Computed values

Within PBE0-D3(BJ)/SMD//B3LYP-D4 with no outer waters, the aqueous conversion of [Co(C5H7O2)(OH)(H2O)3]⁺ (octahedral, singlet, ligand bound by 2 carbonyl O) to [Co(C5H7O2)(OH)(H2O)3]⁺ (octahedral, quintet, ligand bound by 2 carbonyl O) (ligand, in any protonation state: acetylacetonate) (remark: not checked against measurements) is found to have a change in standard Gibbs free energy at 25 °C of -7.7 kJ mol⁻¹.
an interface-adjacent H interstitial in the SiO<sub>2</sub>/GaN(1-100) heterostructure (1.9 Å into the amorphous SiO2 from interface 2, bonded to 1 O at charge +1, bonded to 1 Si at charge -1, Fermi level at the VBM of GaN, against H2 molecules) was studied in DFT-r2SCAN (remark: one site in one model; not checked against measurements), where its ΔE<sub>f</sub>, charge state +1 equals -1.83 eV.
Within RPBE, Mg diffusion along the Σ11 (113)[1-10] symmetric tilt grain boundary in fcc Al (remark: the same calculation in r2SCAN missed its lab check) is found to have an activation enthalpy of diffusion in the [1-10] direction, including any defect formation enthalpy of 0.92 eV, an activation enthalpy of diffusion in the [33-2] direction, including any defect formation enthalpy of 1.27 eV, an activation energy in the easiest direction minus the bulk value of -0.27 eV and a difference between grain-boundary and bulk activation energies plus segregation energy (lowest-barrier direction) of -0.39 eV.
Within DD-RSH-CAM, Pb at the Ga position (PbGa) in cubic Ga<sub>7</sub>AlAs<sub>8</sub> (F-43m, No. 216) (chemically ordered alloy, 4a site, 4 As neighbors, mean bond length 2.46 Å) (remark: this method missed its lab check) is found to have a highest stable charge state of 1 e.
Within r2SCAN on HSE06 geometries, N on the O site adjacent to C at the N position (NO–CN) in sinoite (Si<sub>2</sub>N<sub>2</sub>O) (charge +1, spin 1/2, about C1 symmetry, nucleus: Si with 1 O at 1.64 Å, 2 N at 1.70 to 1.71 Å and 1 C at 2.02 Å, 3.15 Å from the atom with the most spin) is found to have a site spin magnetisation (Voronoi-cell integration) of 0.053 electrons.
A surface Co atom (bonded to H and 9 Co, and to Si of the adsorbate; 0.1 Å above the adsorbate-free surface's top heavy atom; one of 2 alike) beside the adsorbed product of the step SiH3(NiPr2) → SiH3* + NiPr2* on pristine cobalt (0001) substrate (adsorbate coverage of 1.19 per nm²) was studied in RPBE ΔSCF on r2SCAN+rVV10 geometries (remark: its lab check passed, but had no case like this; its calibration, in a metal, may not carry over; the product may have lower forms; about the mean of a spin-split line), where its binding energy of the Co 2p3/2 photoemission line (zero at the Fermi level, calibrated using one measured line) equals 778.27 eV.
Within PBEsol + defect scattering theory, the Al vacancy adjacent to O at an interstitial site (V<sub>Al</sub>–O<sub>i</sub>) in tetragonal Al<sub>3</sub>Zr (I4/mmm, No. 139) (vacant Al 4e position, D0_23 lattice) (remark: not checked against measurements) is found to have an orientationally averaged specific residual resistivity (dilute limit) of 51.9 μΩ cm per at.%.
Within rev-vdW-DF2, phosphorus adatom layer on the aluminum-terminated NiAl(100) surface (simulation cell of 1.0 nm² in the surface plane) (remark: not checked against measurements; at best metastable in rev-vdW-DF2) is found to have an E<sub>form</sub> per adsorbate (mean, 16.1 nm⁻², reference states PH<sub>3</sub>(g), H<sub>2</sub>(g)) of -0.51 eV.
Within PBEsol ΔSCF on r2SCAN geometries, Cl on C's site next to P on Si's site in 4H-SiC (P63mc) (4H polytype, charge 0, on the C site with 4 Si at 1.88 to 1.90 Å and the Si site with 4 C at 1.89 to 1.90 Å, atom: P with 3 C at 1.81 Å and 3 Si at 2.47 Å, part of the defect) (remark: such values missed their lab check, which had only other elements) is found to have a P 2p XPS chemical shift vs. P on the Si site (q = +1) of -1.84 eV.
A surface Hf atom (bonded to 6 O and H; 3.8 Å below the adsorbate-free surface's top heavy atom; one of 2 alike) beside intact adsorbed BH3 on amorphous HfO<sub>2</sub> surface with OH at an areal density of 6.7 nm⁻² (adsorbate coverage of 0.84 per nm²) was studied in PBEsol ΔSCF on r2SCAN+rVV10 geometries (remark: its lab check passed, but had no case like this; one small patch, and a learned potential made the glass; less sure for a transition metal in a compound), where its hafnium 4f7/2 core-electron binding energy shift (ΔCEBE) from the same level in the substrate equals -0.01 eV.
a freestanding HfO<sub>2</sub> membrane with (001) faces and 6 cation layers, derived from the antipolar orthorhombic Pbca polymorph (10.0 × 5.2 × 5.0 Å cell setting, bare surfaces, 2 Hf replaced by La in the 2nd cation layer and 1 O removed from the slab per 52 Å² cell) was studied in r2SCAN+rVV10 (remark: not checked against measurements; includes a lasting rearrangement of the host), where its mean doping-induced bond-vector change in cation layer 1 from the dopant-side face equals 1.04 Å, its mean doping-induced bond-vector change in cation layer 2 from the dopant-side face equals 0.70 Å, its mean doping-induced bond-vector change in cation layer 3 from the dopant-side face equals 0.28 Å, its mean doping-induced bond-vector change in cation layer 4 from the dopant-side face equals 0.07 Å, its mean doping-induced bond-vector change in cation layer 5 from the dopant-side face equals 0.04 Å and its mean doping-induced bond-vector change in cation layer 6 from the dopant-side face equals 0.03 Å.
A surface Zn atom (bonded to 3 O, and to Cl of the adsorbate; 1.3 Å below the adsorbate-free surface's top heavy atom) beside the adsorbed product of the step O-SnCl3* + H2O → O-SnCl2(OH)* + HCl (earlier: SnCl4 binds at O-H and loses Cl as HCl) on (0001)-oriented wurtzite-phase ZnO, surface-hydroxylated to 5.6 bridging OH groups/nm² (adsorbate coverage of 0.92 per nm²) was studied in r2SCAN ΔSCF on r2SCAN+rVV10 geometries (remark: its lab check passed, but had no case like this; the slab has an unscreened polarization field; the slab's own field lowers the top's lines by roughly 0.2 eV against the substrate's; its calibration, in a metal, may not carry over; the product may have lower forms), where its Zn 2p3/2 binding energy (referenced to the vacuum level of the adsorbate-free surface, calibrated to one measured line) equals 1024.23 eV.
Within PBEsol on HSE06 geometries, substitutional Ge adjacent to substitutional Be (GeC–BeC) in diamond (C) (charge -1, spin 1/2, about C3v symmetry, nucleus: C with 3 C at 1.51 to 1.52 Å and 1 Ge at 1.80 Å, 1.8 Å from the atom with the most spin, mean of 3 alike) is found to have a ¹³C isotropic hyperfine parameter a<sub>iso</sub> of 9.66 MHz, a dipolar ¹³C hyperfine coupling constant T (A∥ = a<sub>iso</sub> + 2T) of 2.92 MHz and a site spin magnetisation (Voronoi-cell integration) of 0.025 electrons.
An O atom (of a hydroxyl; neighbours Ga at 1.89 Å (which has 5 O), Zn at 1.95 Å (4 O); H at 0.968 Å; 0.97 Å from the defect) at interstitial H (charge +1; as a hydroxyl; nearest metals Zn at 2.4 Å, Ga at 2.4 Å, Ga at 2.6 Å, Zn at 2.6 Å and Ga at 2.8 Å) in amorphous Ga-Zn-O with Ga:Zn = 2:1 was studied in DFT-r2SCAN (remark: such values missed their lab check; a learned potential made the glass; includes a lasting rearrangement of the glass), where its oxygen-17 quadrupolar coupling C_Q equals 7.21 MHz and its electric-field-gradient (EFG) asymmetry η equals 0.70.
Within rev-vdW-DF2, adsorbed CO on bare Re(0001) (adsorbed without dissociation, 0.95/nm²) is found to have a closest bonding distance of adsorbate C to surface Re of 2.16 Å.
Within DFT-r2SCAN, the 14 O atoms (those within 4 Å of the defect) at an O vacancy (charge 0; the missing O was bonded to 1 In and 3 Ga; nearest metals Ga at 1.5 Å, Ga at 2.0 Å, Ga at 2.4 Å, In at 2.5 Å and Ga at 3.2 Å) in amorphous In-Ga-Zn oxide (In:Ga:Zn = 1:4:1) (remark: not checked against measurements; a learned potential made the glass) is found to have a mean O 1s ΔBE (initial state, same atoms, defective minus defect-free) of 0.02 eV.
The etch step (*O)2Si(OH)2 + HF(g) + HF(g) → (*O)SiF(OH)2 + *OH + HF(g) (HF breaking the Si-O back bond, with a second HF as the proton's relay) on amorphous SiO<sub>2</sub> surface bearing 4.1 OH per square nanometre (site with one Si atom initially bonded to four O atoms (1.60, 1.63, 1.64, 1.64 Å), 1.45 nm² surface cell) was studied in RPBE//r2SCAN+rVV10 (remark: not checked against measurements; one patch of a glass that a learned potential made; one site of one small amorphous model; the surface is metastable, as it has a lower form), where its joint adsorption energy of both molecules prior to reaction, with negative values for bound states equals -0.56 eV, its ΔE<sub>rxn</sub> (separated reactants → separated products) equals -0.51 eV, its energy of reaction at the most favorable site found, from isolated reactants to desorbed products equals -0.79 eV and its ΔE from separated reactants to adsorbed products, prior to desorption equals -0.43 eV.
The reaction AsH3(g) → AsH2* + H* (dissociative adsorption; AsH2 goes to the In atom and H to the P atom) at two bonded surface atoms (bare In and bare P) on clean cation-polar (A) InP(111)-2×2 surface (1.80 nm² slab cell) was studied in transition-state theory on r2SCAN+rVV10 (remark: this method missed its lab check on barriers), where its log₁₀ of the rate of crossing the barrier from the gas, per free site, in s⁻¹, at p = 1 Torr and T = 400 °C equals -0.9, its log₁₀ of the rate of crossing the barrier from the gas, per free site, in s⁻¹, at p = 1 Torr and T = 550 °C equals -0.2, its log₁₀ of the rate of crossing the barrier from the gas, per free site, in s⁻¹, at p = 1 Torr and T = 700 °C equals 0.3, its log10 of the rate constant in s⁻¹ from the adsorbed state at 400 °C equals 6.3, its log10 of the rate constant in s⁻¹ from the adsorbed state at 550 °C equals 7.4 and its log10 of the rate constant in s⁻¹ from the adsorbed state at 700 °C equals 8.2.
Within r2SCAN+rVV10 with HSE06 band edges, vanadium at the Al position in cubic In<sub>3</sub>AlAs<sub>4</sub> (P-43m, No. 215) (atomically ordered alloy, each species in equilibrium with its pure elemental phase) (remark: not checked against measurements) is found to have a formation energy (E<sub>F</sub> = E<sub>g</sub>/2) of 1.01 eV and a defect charge state q (E<sub>F</sub> at midgap) of 0.00 e.
Se at the As position adjacent to N at the As position (SeAs–NAs) in zinc-blende GaAs (F-43m, No. 216) (charge 0, spin 1/2, about Cs symmetry, nucleus: Ga with 4 As at 2.45 to 2.47 Å, 4.31 Å from the atom with the most spin, mean of 2 alike) was studied in PBEsol on HSE06 geometries (remark: this charge is never the stable one; the cell is far too small for this state; rough, as it's sensitive to the k-mesh; the isotropic part lacks core polarization), where its isotropic hyperfine parameter a(⁶⁹Ga) equals 170 MHz and its Ga-69 dipolar hyperfine constant A<sub>dip</sub> (A∥ = A<sub>iso</sub> + 2A_dip) equals 2.51 MHz.
Within DD-PBE0 on HSE06 geometries, Ni at the La position (NiLa) in A-type La<sub>2</sub>O<sub>3</sub> (charge -1, spin 1, about C3v symmetry, nucleus: O with 1 Ni at 2.03 Å and 3 La at 2.41 to 2.48 Å, 2.03 Å from the atom with the most spin, mean of 3 alike) is found to have a Fermi contact hyperfine coupling a<sub>iso</sub> of ¹⁷O of -8.67 MHz, an axial component of the ¹⁷O hyperfine tensor, (A∥ − A<sub>iso</sub>)/2 of -2.36 MHz, a ¹⁷O quadrupolar coupling constant C<sub>Q</sub> of -2.53 MHz and a site spin magnetisation (Voronoi-cell integration) of 0.044 electrons.
The removal of one surface atom as AlO(g) on initially bare RuAl(110), after adsorbing 4.0 O per nm² (1.00 nm² cell) was studied in RPBE//r2SCAN+rVV10 (remark: not checked against measurements; a rebuilt layer, which a real surface needn't reach; an upper bound; r2SCAN+rVV10's magnetism here may be an artefact), where its removal energy at the easiest site found, with any ligands taken from the surface equals 7.01 eV.
Within LAK on r2SCAN geometries, an O atom (bonded to 3 Ga; 2.66 Å from the defect) at an O vacancy with one H 2.4 Å away (charge -1; as H on metal; the missing O was bonded to 3 Ga; the metals nearest to the vacant site are Ga at 1.5 Å, Ga at 1.7 Å, Ga at 2.1 Å, Ga at 3.1 Å and Zn at 3.4 Å) in amorphous Ga-Zn-O with Ga:Zn = 5:1 (remark: such values missed their lab check; a learned potential made the glass; metals trap two of the electrons) is found to have an oxygen-17 quadrupolar coupling C_Q of 5.19 MHz.
The O self-interstitial adjacent to Si at the Hf position (O<sub>i</sub>–Si<sub>Hf</sub>) in HfZrO<sub>4</sub> (Pc, No. 7) (polar orthorhombic phase, Hf and Zr in alternate (001) planes, charge +2, at a 4-fold site of O, C1 symmetry, atom: the defect's O with the longer distance to its nearest O, with 1 O, 2 Hf and 1 Zr as neighbours) was studied in DFT-r2SCAN, where its highest single-atom vibrational wavenumber with all other atoms frozen equals 681 1/cm, its Einstein-oscillator wavenumber ν̃_E for one atom vibrating along its second-stiffest axis in an otherwise rigid lattice equals 442 1/cm and its lowest principal Einstein frequency of the atom with the rest of the lattice held fixed equals 400 1/cm.